DFT results

Formula & Symmetry & Functional & Formation enthalpy [eV atom⁻¹] \\
\hline
Sc4AsSe3 & I4/mmm, #139 & r2SCAN & -1.80 \\